Simulation summary

wurtzite Zn0.67Mg0.33O with Be on 8.33% of the cation sites, stress-free, one quasi-random Zn28Mg16Be4O48 cell, lowest unconstrained path found for polarization reversal in 48 formula units by DFT-LDA (remark: not checked against measurements) => switching barrier 52.4 meV per formula unit
polar orthorhombic (Pca21) ZrO2 with Sn on 3.12% of the cation sites, zero pressure, single Zr31SnO64 SQS realization, uniform (no nucleation or domain walls) switching through the tetragonal phase by DFT (PBEsol) (remark: not checked against measurements) => switching barrier 39.2 meV per formula unit, energy of the reversed state relative to the start, with the dopants left in place 0.0 meV per formula unit, spontaneous polarization (half the charge switched along c) 53.4 μC/cm²
polar orthorhombic (Pca21) ZrO2 with Y on 6.25% of the cation sites and Ta on 6.25% of the cation sites, +2% biaxially strained (001) film, disorder represented by a single Zr28Y2Ta2O64 SQS, concerted polarization flip via Pbcm as the oxygens pass between cations from one side of their plane to the other by DFT (r2SCAN) (remark: not checked against measurements) => switching barrier 157.0 meV per formula unit, energy of the reversed state relative to the start, with the dopants left in place -0.4 meV per formula unit, spontaneous polarization (half the charge switched along c) 73.7 μC/cm²
GaN (wurtzite), Mg content 12.5% and Zr content 12.5% of cation sites, zero pressure, single Ga36Mg6Zr6N48 SQS realization, uniform (no nucleation or domain walls) switching through the layered hexagonal structure by DFT (PBEsol) (remark: not checked against measurements) => switching barrier 256.0 meV per formula unit, energy of the reversed state relative to the start, with the dopants left in place -2.4 meV per formula unit, spontaneous polarization (half the charge switched along c) 121.7 μC/cm²
GaN (wurtzite), Ca content 16.7% and Ti content 16.7% of cation sites, zero pressure, single Ga32Ca8Ti8N48 SQS realization, uniform (no nucleation or domain walls) switching through the layered hexagonal structure by HSE06 on r2SCAN+rVV10 geometries (remark: not checked against measurements) => switching barrier 284.6 meV per formula unit
polar orthorhombic (Pca21) ZrO2 with Ti on 9.38% of the cation sites, zero pressure, single Zr29Ti3O64 SQS realization, uniform (no nucleation or domain walls) switching through the tetragonal phase by r2SCAN+rVV10 (remark: not checked against measurements) => switching barrier 33.8 meV per formula unit, energy of the reversed state relative to the start, with the dopants left in place 4.6 meV per formula unit, spontaneous polarization (half the charge switched along c) 49.9 μC/cm²
polar orthorhombic (Pca21) Hf0.5Zr0.5O2, -1% biaxially strained (111) film, disorder represented by a single Hf16Zr16O64 SQS, concerted polarization flip, polar and spacer layers exchanging roles by r2SCAN+rVV10 (remark: not checked against measurements) => switching barrier 59.8 meV per formula unit, spontaneous polarization (half the charge switched along c) 55.8 μC/cm², spontaneous polarization (normal to the film) 32.9 μC/cm²
polar orthorhombic HfO2 whose cation sites are 12.5% La and 6.25% Ti, with 3.12% of the O sites vacant to compensate, zero stress, single Hf26La4Ti2O62 SQS, homogeneous polarization switching via Pbcm, O ions crossing the cation planes by DFT (r2SCAN) (remark: not checked against measurements; the polar phase is strongly distorted; includes an atom's hop to another site) => switching barrier 240.6 meV per formula unit, energy of the reversed state relative to the start, with the dopants left in place 90.8 meV per formula unit, spontaneous polarization (half the charge switched along c) 83.0 μC/cm²
w-AlN:Lu with Lu at 8.33% of cation sites, (0001) thin film, -2% epitaxial strain, one Al44Lu4N48 SQS supercell, lowest unconstrained path found for ferroelectric switching of 48 f.u. by HSE06 on r2SCAN+rVV10 geometries (remark: not checked against measurements) => switching barrier 77.6 meV per formula unit
wurtzite Al0.75Sc0.25N with Y on 16.7% of the cation sites, (0001) film at +2% biaxial strain, one quasi-random Al28Sc12Y8N48 cell, lowest unconstrained path found for polarization reversal in 48 formula units by DFT-LDA (remark: not checked against measurements) => switching barrier 33.6 meV per formula unit
wurtzite Al0.67Sc0.33N with B on 16.7% of the cation sites, (0001) film at -1% biaxial strain, one quasi-random Al24Sc16B8N48 cell, uniform polarization reversal through the layered hexagonal structure by DFT (PBEsol) (remark: not checked against measurements) => switching barrier 233.6 meV per formula unit, energy of the reversed state relative to the start, with the dopants left in place 30.3 meV per formula unit
GaN (wurtzite), Ca content 12.5% and Zr content 12.5% of cation sites, zero pressure, single Ga36Ca6Zr6N48 SQS realization, lowest switching path found with all atoms free to move independently, 48 f.u. by DFT (PBEsol) (remark: not checked against measurements) => switching barrier 69.2 meV per formula unit
polar orthorhombic (Pca21) ZrO2, (001)-oriented layer strained biaxially by -1%, whole-crystal polarization flip by way of the tetragonal polymorph by DFT (PBEsol) (remark: not checked against measurements) => switching barrier 43.4 meV per formula unit, spontaneous polarization (half the charge switched along c) 57.8 μC/cm²
HfO2 (polar orthorhombic Pca2₁) doped with Mg on 3.12% of the cation sublattice and charge-balanced by vacancies on 1.56% of O sites, 0% biaxially strained (111) film, disorder represented by a single Hf31MgO63 SQS, concerted polarization flip via Pbcm as the oxygens pass between cations from one side of their plane to the other by HSE06 on r2SCAN+rVV10 geometries (remark: not checked against measurements) => switching barrier 187.0 meV per formula unit
AlN (wurtzite), Ca content 25% and Si content 25% of cation sites, zero pressure, single Al24Ca12Si12N48 SQS realization, lowest switching path found with all atoms free to move independently, 48 f.u. by DFT (PBEsol) (remark: not checked against measurements; the path passes a structure below both polar states) => switching barrier 26.6 meV per formula unit
ZrO2 (polar orthorhombic Pca2₁) doped with Ni on 3.12% of the cation sublattice and charge-balanced by vacancies on 1.56% of O sites, all stresses relaxed to zero, one SQS model Zr31NiO63, homogeneous (not domain-wall) switching with polar and spacer layers swapped by DFT (r2SCAN) (remark: not checked against measurements) => switching barrier 45.4 meV per formula unit, energy of the reversed state relative to the start, with the dopants left in place 22.1 meV per formula unit, spontaneous polarization (half the charge switched along c) 47.2 μC/cm²
wurtzite AlN with B on 20.8% of the cation sites, stress-free, one quasi-random Al38B10N48 cell, lowest unconstrained path found for polarization reversal in 48 formula units by DFT (PBEsol) (remark: not checked against measurements) => switching barrier 86.1 meV per formula unit
substoichiometric polar Pca2_1 Hf0.5Zr0.5O2 with uncompensated oxygen vacancies occupying 1.56% of the O sublattice, zero pressure, single Hf16Zr16O63 SQS realization, uniform (no nucleation or domain walls) switching through the tetragonal phase by DFT-LDA (remark: not checked against measurements) => switching barrier 56.5 meV per formula unit, energy of the reversed state relative to the start, with the dopants left in place -0.3 meV per formula unit, spontaneous polarization (half the charge switched along c) 57.7 μC/cm²
polar orthorhombic (Pca21) HfO2 with Gd on 12.5% of the cation sites and Nb on 12.5% of the cation sites, stress-free, one quasi-random Hf24Gd4Nb4O64 cell, lowest unconstrained path found for polarization reversal in 32 formula units by DFT (r2SCAN) (remark: not checked against measurements) => switching barrier 23.1 meV per formula unit
AlN (wurtzite), Ca content 12.5% and Hf content 12.5% of cation sites, zero pressure, single Al36Ca6Hf6N48 SQS realization, lowest switching path found with all atoms free to move independently, 48 f.u. by r2SCAN+rVV10 (remark: not checked against measurements) => switching barrier 61.4 meV per formula unit
HfO2 (polar orthorhombic Pca2₁) doped with Ba on 3.12% of the cation sublattice and charge-balanced by vacancies on 1.56% of O sites, 0% biaxially strained (111) film, disorder represented by a single Hf31BaO63 SQS, concerted polarization flip, polar and spacer layers exchanging roles by r2SCAN+rVV10 (remark: not checked against measurements; another path to the same state is lower) => switching barrier 92.5 meV per formula unit
Hf0.5Zr0.5O2 (polar orthorhombic Pca2₁) doped with Sc on 6.25% of the cation sublattice and charge-balanced by vacancies on 1.56% of O sites, (111) thin film, +1% epitaxial strain, one Hf15Zr15Sc2O63 SQS supercell, lowest unconstrained path found for ferroelectric switching of 32 f.u. by r2SCAN+rVV10 (remark: not checked against measurements) => switching barrier 37.5 meV per formula unit
Hf0.5Zr0.5O2 (polar orthorhombic Pca2₁) doped with La on 6.25% of the cation sublattice and charge-balanced by vacancies on 1.56% of O sites, -3% biaxially strained (111) film, disorder represented by a single Hf15Zr15La2O63 SQS, concerted polarization flip via Pbcm as the oxygens pass between cations from one side of their plane to the other by DFT (r2SCAN) (remark: not checked against measurements) => switching barrier 124.6 meV per formula unit, energy of the reversed state relative to the start, with the dopants left in place 17.3 meV per formula unit, spontaneous polarization (half the charge switched along c) 64.2 μC/cm²
Hf0.5Zr0.5O2 (polar orthorhombic Pca2₁) doped with Gd on 6.25% of the cation sublattice and charge-balanced by vacancies on 1.56% of O sites, -1% biaxially strained (001) film, disorder represented by a single Hf15Zr15Gd2O63 SQS, concerted polarization flip, polar and spacer layers exchanging roles by HSE06 on r2SCAN+rVV10 geometries (remark: not checked against measurements) => switching barrier 48.5 meV per formula unit